Calculated properties

Calculations on a neutral vacant aluminum site in AlIn₂N₃ (Cmc2₁) (24 atoms per supercell, pure elements as reference) with MACE-MPA-0 (machine-learned potential) yield a formation energy of 8.2 eV.
With DFT (PBE), we obtain for ORb(100) (Immm) (slab thickness = 4.2 Å) an electron affinity of 0.9 eV.